Compound, Symmetry, System, Functional, Result
CuGaTeSe, "I212121, No. 24", -, r²SCAN+rVV10, "square root of the a-axis mean-square displacement of Cu at 298 K 0.131 Å; RMS atomic displacement (Cu, b axis, 298 K) 0.127 Å; square root of the c-axis mean-square displacement (MSD) of Cu at 298 K 0.125 Å; square root of the a-axis mean-square displacement of Ga at 298 K 0.105 Å; RMS atomic displacement (Ga, b axis, 298 K) 0.107 Å; square root of the c-axis mean-square displacement (MSD) of Ga at 298 K 0.102 Å"
C10H8Cl2MnN2, "Pban, No. 50", -, r²SCAN+rVV10 and HSE06, highest infrared-active longitudinal optical mode frequency 3173 cm-1
MgPdPt4Sb, "P4/mmm, No. 123", -, r2SCAN, "temperature coefficient of resistivity at 300 K 0.35 % per K; specific electrical resistance at 77 K 2.0 μΩ·cm; ρ_wire (8 nm, 300 K, best of three axes) 25 μΩ·cm; current-weighted electron mean free path at 300 K 17 nm; Drude lifetime τ_D at T = 300 K 21 fs; electron thermal conductivity k_e at 300 K (WF law) 72 W/mK"
double perovskite La2CoIrO6, -, -, r²SCAN+U, average phonon frequency 294 cm-1; Debye temperature from the mean phonon frequency 564 K; largest gap in the phonon spectrum 21 cm-1; zero-point energy (ZPE) 54.7 meV atom⁻¹; specific heat at constant volume at 298 K 0.329 kJ/(kg K)
Hg(IO3)2, "P21, No. 4", CB electrons, r²SCAN with spin–orbit coupling, Seebeck coefficient at 600 K and a carrier concentration of 1e+18 cm⁻³ -677 uV/K; Seebeck coefficient at 600 K and a carrier concentration of 1e+19 cm⁻³ -479 uV/K; Seebeck coefficient at 600 K and a carrier concentration of 1e+20 cm⁻³ -284 uV/K; Seebeck coefficient at 600 K and a carrier concentration of 1e+21 cm⁻³ -112 uV/K
Heusler Co2MnSn, -, "Co 2p core level, reference: CoTe2, in space group 164", r2SCAN, binding energy relative to the Fermi level 777.79 eV; core-level shift -0.27 eV; core-level binding energy shift due to initial-state effects -0.16 eV; relaxation contribution to the binding energy shift -0.11 eV
ScGaTeO6, P-31c, -, r2SCAN, α_e 2.72; electron polaron stabilization energy 221 meV; effective mass of the electron polaron 2.2 mₑ; mean longitudinal optical phonon energy 78 meV
TiTaC2, "P4/mmm, No. 123", -, r2SCAN, "temperature coefficient of resistivity at 300 K 0.46 % per K; specific electrical resistance at 77 K 1.4 μΩ·cm; ρ_wire (8 nm, 300 K, best of three axes) 19 μΩ·cm; current-weighted electron mean free path at 300 K 6.6 nm; Drude lifetime τ_D at T = 300 K 8.0 fs; electron thermal conductivity k_e at 300 K (WF law) 49 W/mK"
hexagonal LiIO3, -, -, r2SCAN, "maximum squared thickness-shear coupling factor 43.0 %; largest thin-film piezoelectric coefficient e_31,f 0.65 C/m2; largest energy harvesting figure of merit e_31,f²/ε 5.6 GPa"
Ag2Al2SeS3, C2, -, r2SCAN, phonon free energy at 50 K 39 meV atom⁻¹; phonon free energy at 100 K 34 meV atom⁻¹; phonon free energy at 200 K 14 meV atom⁻¹; phonon free energy at 298 K -15 meV atom⁻¹; phonon free energy at 600 K -146 meV atom⁻¹; phonon free energy at 1000 K -378 meV atom⁻¹
Ba3InB9O18, "P63/m, No. 176", -, r2SCAN, distance between the nearest boron and oxygen atoms 1.32 Å; distance between the nearest indium and oxygen atoms 2.17 Å; distance between the nearest barium and oxygen atoms 2.70 Å
Nd2Zn17, "R-3m, No. 166", -, r2SCAN, "critical temperature T_c (Coulomb pseudopotential μ* = 0.10, 4f moments excluded) 0.00 K; critical temperature T_c (Coulomb pseudopotential μ* = 0.16, 4f moments excluded) 0.00 K"